DFT (PBEsol) predicts that IrY6Se12 (R-3) has a formation energy of -1.40 eV per atom.
MACE-MPA-0 (machine-learned potential) predicts that TiBi2SrO6 (R3) (under 6 GPa) has an atomic volume of 14.5 Å³/atom.